DFT results

We ran r2SCAN+rVV10 on the reaction Si* + F* + HCOOH(g) → Si(HCOO)* + HF(g) at a top Si atom (originally bonded to 3 O and 1 F) on amorphous SiO₂ with 4.1 F/nm² (periodic surface cell, 1.45 nm² in area) (remark: not checked against measurements; a state may be metastable; one patch of a glass that a learned potential made) and found that its reaction energy of the ligand's uptake is 0.55 eV.
We ran r2SCAN on a palladium self-interstitial in Pd₂Al₃ (space group P3̄m1, No. 164) and found that its relaxation volume V_rel calculated with a supercell of 180 lattice sites is 5.4 Å³, its minimum interatomic distance between the defect atom and Al is 2.64 Å and its Bader charge of the Pd defect atom is -1.48 e.
When one bismuth atom on an unsupported 1H-MoSe₂ monolayer with two neighbouring columns of selenium removed is calculated with r2SCAN+rVV10 (remark: not checked against measurements; leaving the opening costs more), the cross-layer diffusion barrier starting at the landing site is 1.94 eV.
We ran DD-PBE0 on fluorine interstitial defect in amorphous In-Ga-Zn oxide of metal composition In:Ga:Zn = 1:1:4 (at a site where it rests at charge -1 as a fluoride ion, with F bonded to Zn at 2.24 Å, In at 2.28 Å, In at 2.32 Å, In at 2.59 Å, Fermi level at the conduction band minimum, against ½F2) (remark: a learned potential made the glass; not checked against measurements; one site in one model) and found that its formation energy in charge state -1 is -3.46 eV.
When tetrakis(dimethylamido)hafnium adsorbed on a full inhibitor layer of 1,3-dimethylimidazol-2-ylidene (bound by IMe → C5H7N2* + ½ H2; 3.8 per nm²), less one molecule per cell, on bare Ru(0001) (1.57 nm² cell) is calculated with r2SCAN+rVV10 (remark: not checked against measurements), the energy change on adsorption of the intact molecule (negative if bound) is -1.08 eV.
When cubic Laves phase Al₂Lu (at the r2SCAN equilibrium geometry) is calculated with r2SCAN + spin-orbit coupling + Boltzmann transport with a constant mean free path (remark: not checked against measurements), the transverse ordinary magnetoresistance Δρ/ρ_0 (three-axis mean, B × mean free path = 100 T·nm) is 1.4 %, the transverse ordinary magnetoresistance Δρ/ρ_0 (three-axis mean, B × mean free path = 1000 T·nm) is 43 %, the longitudinal orbital MR (three-axis average, field × mean free path = 100 T nm) is 0.98 % and the longitudinal orbital MR (three-axis average, field × mean free path = 1000 T nm) is 24 %.
We ran RPBE ΔSCF on r2SCAN+rVV10 geometries on a C atom (bonded to 3 H and Pt; one of 2 alike) of gaseous (1,5-cyclooctadiene)dimethylplatinum (PtMe2(cod)) (isolated gas-phase molecule) (remark: its lab check passed, but lacked some of these elements) and found that its vacuum-referenced C 1s core-level binding energy calibrated against one experimental peak is 288.78 eV and its ΔBE(C 1s) vs. gas-phase CH₄ (reference C bonded to 4 H) is -2.07 eV.
When a wurtzite-phase GaN (0001) layer between two grounded N-terminated TiN (111) contacts (8-cation-layer monodomain film, abrupt interfaces, NaCl-type TiN strained to match) is calculated with PBEsol on r2SCAN+rVV10 geometries (remark: not checked against measurements; the electrode is strained by up to 6.6%; an electrode reconstructed; sensitive to the k-mesh), the out-of-plane internal field E_int in the film (positive if parallel to the polarization) is -0.6 MV/cm.
We ran rev-vdW-DF2 on a 1T-PtSe₂-monolayer-supported Ru4 cluster (lowest total energy among the structures sampled, no cluster-surface reaction) (remark: the same calculation in r2SCAN+rVV10 missed its lab check; rests on an intact structure that is metastable against reacting with the surface) and found that its energy gain per atom on clustering of isolated adatoms (positive if clustering is favorable) is 0.89 eV, its formation energy per atom with respect to bulk metal is 2.77 eV and its cohesive energy per atom of the adsorbed cluster, including its bonding to the surface, vs. free atoms (positive = bound) is 4.39 eV.
When interstitial F in HfZrO4 (space group Cmmm) is calculated with r2SCAN (remark: the guest may have taken a host atom's site), the Q_Bader(F), q = +1 is -0.82 e.
We ran HSE06 on r2SCAN geometries on an O atom (neighbours Ga at 1.83 Å (which has 4 O), Ga at 1.87 Å (4 O), In at 2.27 Å (6 O); 2.13 Å from the defect) at an O vacancy (charge +2; the missing O was bonded to 1 In and 2 Ga; nearest metals Ga at 2.0 Å, Ga at 2.1 Å, In at 2.2 Å, Ga at 3.2 Å and In at 3.2 Å) in non-crystalline In-Ga oxide of metal composition In:Ga = 3:1 (remark: such values missed their lab check; a learned potential made the glass) and found that its ¹⁷O quadrupole coupling constant (C_Q) is 5.57 MHz and its electric field gradient asymmetry parameter is 0.38.
We ran B3LYP-D4/C-PCM on the sixth intermediate in the aqueous cleavage of the Si-N bond of Si(NH2)2F-NHSiH3 (a cluster model of silicon nitride) by H2SO4 (3 further explicit waters, etchant at 1 mol/L, its parts already together, associative path; at this point: adduct) and found that its length of the Si–N bond to the leaving group is 1.939 Å.
When the reaction [C2H3O2]* + MoCp2H2 → H* + [C2H3O2]MoH(C5H5)2* (MoCp2H2 = bis(cyclopentadienyl)dihydridomolybdenum) at a full inhibitor layer of acetic acid (bound by AcOH → C2H3O2* + ½ H2; 5.6 per nm²) on bare TiN(100) (1.78 nm² cell, gas at 10 Pa) is calculated with transition-state theory on r2SCAN+rVV10 (remark: not checked against measurements; a higher saddle may lie on the way; an unconfirmed saddle; with estimated vibrations), the Arrhenius activation energy of the surface reaction starting from the adsorbed state at 250 °C is 3.17 eV, the log10(ν / s⁻¹) of the reaction out of the adsorbed state at 250 °C is 12.3, the common logarithm of the forward reaction rate coefficient (per second, from the adsorbed state) at 250 °C is -18.3, the log10 of the rate constant of the reverse reaction in s⁻¹ at 250 °C is 1.9 and the log₁₀ of the forward reaction rate per surface site (s⁻¹) at 250 °C, back reaction ignored is -26.9.
We ran RPBE on Au on Al's site paired with one Al vacancy in AuAl2 (space group Fm-3m) (remark: the same calculation in r2SCAN missed its lab check on diffusion in compounds) and found that its activation energy for migration is 0.77 eV and its activation enthalpy of diffusion, ΔH_f + ΔH_m, at stoichiometry and 300 °C is 3.09 eV.
We ran r2SCAN on the bcc W(001) / 4 atomic planes of rock-salt TiN(001) / bcc W(001) junction (listed from the bottom up, strained by up to 2.9%, close-packed rows parallel) (remark: an idealized interface) and found that its interfacial interlayer distance at the lower W/TiN interface is 1.98 Å, its minimum W–N separation across the lower W/TiN interface is 2.04 Å and its minimum W–Ti separation across the lower W/TiN interface is 2.91 Å.
We ran CCSD(T)//ωB97X-D3(BJ) on the gas-phase ligand exchange Hf(CH3O)4 + BH3 → HfH(CH3O)3 + BH2OCH3 (remark: not checked against measurements) and found that its enthalpy of reaction at 298 K is 9.9 kJ/mol.
We ran PBEsol + Kubo-Greenwood on randomly located aluminum vacancy defects (V_Al) in AuAl (space group P2₁/m, No. 11) (concentration 12% on the aluminum sublattice, 6.0 per 100 sites overall, frozen ions, orientationally averaged) (remark: not checked against measurements; the perfect host distorts too; a cell changed shape, which a film might not allow) and found that its residual resistivity ρ_0 is 42.4 uOhm cm and its ratio of residual resistivity ρ_0 to defect content is 7.1 μΩ cm per % of sites.
When the gas-phase dissociative ionization e⁻ + In(vinyl)3 → In(vinyl)2 + C2H3⁺ + 2 e⁻ is calculated with r2SCAN-D4//ωB97X-D3(BJ) (remark: not checked against measurements), the thermochemical reaction threshold ΔE(0 K) is 11.53 eV.
When the ligand transfer O* + NbCl5 → O-NbCl4* + Cl*, which hands Cl to a top Zr atom (originally bonded to 6 O) on clean (1̄11) facet of m-ZrO₂ (periodic surface cell, 1.33 nm² in area) is calculated with transition-state theory on HSE06-D3(BJ)//r2SCAN+rVV10 (remark: not checked against measurements; a higher saddle may lie on the way), the log10 of the first-order rate constant in s⁻¹ for reaction of the adsorbed reactant at 150 °C is 8.4, the log10 of the first-order rate constant in s⁻¹ for reaction of the adsorbed reactant at 250 °C is 9.2 and the log10 of the first-order rate constant in s⁻¹ for reaction of the adsorbed reactant at 350 °C is 9.7.
We ran HSE06 on Ni on Ga's site in β-Ga2O3 (space group C2/m) (octahedral Ga site, charge -1, 2 unpaired electrons) and found that its on-site force constant of Ni along the softest direction is 11.0 eV/Å², its middle eigenvalue of the on-site force-constant matrix of Ni is 15.2 eV/Å² and its on-site force constant of Ni along the stiffest direction is 15.5 eV/Å².
We ran r2SCAN + defect scattering theory on a hafnium-on-silicon antisite defect in hafnium disilicide (space group Cmcm, No. 63) (4c Si position, closest atom Si at 2.58 Å) (remark: not checked against measurements) and found that its orientationally averaged specific residual resistivity (dilute limit) is 90.0 μΩ cm per at.%, its dilute-limit defect resistivity per at.% for current along a is 52.8 μΩ cm per at.%, its dilute-limit defect resistivity per at.% for current along b is 176 μΩ cm per at.% and its c-axis residual resistivity per atomic percent in the dilute limit is 41.3 μΩ cm per at.%.
When the gas-phase reaction Al(N(CH3)2)2(acac) → Al(N(CH3)2)(acac) + N(CH3)2 (acac: acetylacetonate) is calculated with a collision-limit estimate on ωB97M-V//PBE0-D3(BJ) with Lindemann falloff (remark: not checked against measurements), the log10 of an upper bound on the rate constant in s⁻¹ at 300 °C, in 100 Pa of N₂ is -13.6.
We ran HSE06 on a substitutional chlorine impurity (Cl_O) in amorphous In-Ga-Zn-O of composition In:Ga:Zn = 1:3:2 (O site, defect-free cell: d(O–Ga) = 1.79 Å, d(O–Zn) = 1.94, 2.10 Å, d(O–In) = 2.41 Å) (remark: a learned potential made the glass; not checked against measurements; one site in one model; the ion has left its site, so it's more like an interstitial near a neutral vacancy) and found that its (1+/1-) CTL below the CBM is 0.27 eV.
When an O atom (bonded to 3 In and 1 Zn; 2.77 Å from the defect) at interstitial H (charge -1; as H on metal; nearest metals Zn at 1.6 Å, In at 2.0 Å, In at 3.3 Å, Ga at 3.4 Å and In at 3.6 Å) in amorphous 2:2:1 indium-gallium-zinc oxide is calculated with LAK on r2SCAN geometries (remark: such values missed their lab check; a learned potential made the glass; usually not the lowest form at this charge; includes a lasting rearrangement of the glass), the ¹⁷O quadrupole coupling constant (C_Q) is -2.90 MHz.
We ran PBEsol (partly with r2SCAN force constants) + T-matrix and Boltzmann transport on a lanthanum-on-germanium substitution in zinc-blende GeSi (ordered structure, charge state -1, off-center La resembling an interstitial–vacancy pair, free-carrier scattering neglected) (remark: the same calculation in r2SCAN missed its lab check on dopants that give free carriers; from a small supercell, whose images affect the defect strongly; the real, disordered material conducts heat much less well; rough, as an atom is too loosely held to be harmonic) and found that its lattice thermal conductivity (LTC) with 1 × 10^17 defects/cm^3 at room temperature is 106 W/mK, its lattice thermal conductivity at room temperature for a defect concentration of 1 × 10¹⁸ cm⁻³ is 91.9 W/mK, its κ_L at room temperature with 1 × 10¹⁹ defects/cm³ is 54.7 W/mK and its k_ph (300 K, defect conc. 1e20 cm⁻³) is 19.2 W/mK.
When the initial uptake of bis(cyclopentadienyl)dimethylhafnium after the inhibitor bis(dimethylamino)dimethylsilane (100 Pa; a full layer wherever it stays) on bare Cu(111) versus amorphous HfO2 with 6.7 OH per nm² (precursor at 10 Pa) is calculated with transition-state theory on rev-vdW-DF2//r2SCAN+rVV10 (no better than guessing on published processes) (remark: this method missed its lab check on sticking probabilities; first steps on ideal surfaces, not a film's selectivity; one patch of a glass that a learned potential made; the limits are for a further step that takes 1 s or no time; this approach missed its lab check on selectivity; uptake on Cu(111) may be too high; uptake on HfO2 is rough), the lower bound on log10(r_uptake on Cu(111) / r_uptake on HfO₂) at 150 °C is 13.5, the lower bound on log10(r_uptake on Cu(111) / r_uptake on HfO₂) at 250 °C is 10.8, the lower bound on log10(r_uptake on Cu(111) / r_uptake on HfO₂) at 350 °C is 9.2, the upper limit of the common logarithm of the uptake rate on Cu(111) divided by that on HfO₂, 150 °C is 19.1, the upper limit of the common logarithm of the uptake rate on Cu(111) divided by that on HfO₂, 250 °C is 15.6 and the upper limit of the common logarithm of the uptake rate on Cu(111) divided by that on HfO₂, 350 °C is 13.2.
We ran PBEsol (partly with r2SCAN force constants) + T-matrix and Boltzmann transport on a copper-on-aluminum substitution in α-aluminum oxide (space group R3̄c, No. 167) (charge state 0, 2 unpaired spins, defect concentration 1e20 cm⁻³) (remark: the same calculation in r2SCAN missed its lab check; leaves out scattering by the defect's spin or reorientation) and found that its mean phonon-defect scattering rate τ⁻¹ at a frequency of 2 THz is 0.24 ns⁻¹, its mean phonon-defect scattering rate τ⁻¹ at a frequency of 3 THz is 1.6 ns⁻¹, its mean phonon-defect scattering rate τ⁻¹ at a frequency of 4 THz is 7.1 ns⁻¹, its mean phonon-defect scattering rate τ⁻¹ at a frequency of 6 THz is 96 ns⁻¹, its mean phonon-defect scattering rate τ⁻¹ at a frequency of 8 THz is 88 ns⁻¹ and its mean phonon-defect scattering rate τ⁻¹ at a frequency of 12 THz is 64 ns⁻¹.
We ran RPBE on O at the coincidence-site interface joining Ir(111) to TiN(001) (one impurity atom per 1.02 nm², near-coincidence match of 16:11 surface cells, in-plane rotation 4.3°, misfit accommodated by straining TiN 3.6% and 0.3%) (remark: the same calculation in r2SCAN missed its lab check; an idealized interface, with no sites tried inside the TiN) and found that its change in ideal work of separation per segregant atom, Rice-Wang thermodynamic model, segregant on the TiN fracture surface (negative if embrittling) is -2.55 eV.
When SiHMe3 adsorbed on Ir(111), with a quarter layer of O in fcc hollows (2×2) (molecular adsorption, coverage 0.98 nm⁻²) is calculated with vdW-DF2 (remark: at best metastable, as a reacted form is lower in r2SCAN+rVV10), the shortest bond from adsorbate H to surface Ir is 1.79 Å.
When the aqueous cleavage of the Si-O bond of Si(OH)3-OSiH3 (a cluster model of SiO2) by H2PO4⁻ (3 further explicit waters, etchant at 1 mol/L, associative path) is calculated with ωB97M-V/C-PCM//B3LYP-D4 (remark: this method missed its lab check; in ωB97M-V/SMD it lies below a neighboring minimum, so is no barrier from that side), the Gibbs free energy change from the isolated reactants to transition state 3 (silicon–oxygen bond scission) at 25 °C is 55.1 kJ/mol.
When the reaction NHNH* → NHN* + H* on Cu(111) is calculated with r2SCAN+rVV10//rev-vdW-DF2 (remark: the same calculation in rev-vdW-DF2 missed its lab check), the activation energy from the adsorbed reactant is 1.27 eV and the E_a,app (from the gas-phase reactant) is -0.07 eV.
When an arsenic-on-nitrogen substitution in GaAl₇N₈ (space group Cm, No. 8) (ordered alloy, lattice site 2a, coordination shell Al ×3, Ga ×1 at avg. 1.91 Å, best-case growth for forming this defect, Δμ(As) = -0.9 eV, Δμ(N) = -1.3 eV w.r.t. the pure elements) is calculated with r2SCAN with HSE06 band edges (remark: not checked against measurements), the defect formation energy of the +2 charge state for E_F at the valence band edge is 3.15 eV, the defect formation energy of the 0 charge state for E_F at the valence band edge is 5.03 eV, the defect formation energy of the -1 charge state for E_F at the valence band edge is 10.52 eV, the defect formation energy of the -2 charge state for E_F at the valence band edge is 16.48 eV and the formation energy (E_F = E_g/2) is 5.03 eV.